DFT results

| formula | space group | system | method | remark | result |
|---|---|---|---|---|---|
| PrAg3Te3 | R-3 | - | DD-RSH-CAM | 4f levels left out | theoretical excess of the least direct gap over the band gap by DD-RSH-CAM 0.21 eV |
| Ag2S2O7 (silver pyrosulfate) | P-1, #2 | - | r2SCAN+rVV10 | - | density 4.75 g/cm³; energy above competing phases -52 meV/atom; cohesive energy 4.07 eV/atom |
| ordered InSb0.5P0.5 | I-42d, #122 | temperature: 300, bands: hse06, carriers: electrons, doping: 19 | AMSET (r2SCAN's bands fitted to HSE06's, with spin-orbit coupling) | - | mobility of electrons at 300 K by AMSET 7066 cm²/(V s); mobility of electrons at 300 K by AMSET along the second-best axis 6720 cm²/(V s); share of polar phonons in the pure crystal's scattering of electrons at 300 K 94 %; rate at which polar phonons scatter electrons in the pure crystal at 300 K 4.4 per ps; mobility with 10¹⁹ electrons per cm³ at 300 K by AMSET 1924 cm²/(V s); conductivity with 10¹⁹ electrons per cm³ at 300 K by AMSET 3082 S/cm |
| CuPN2 | I-42d, #122 | - | r2SCAN | - | bulk modulus 222 GPa |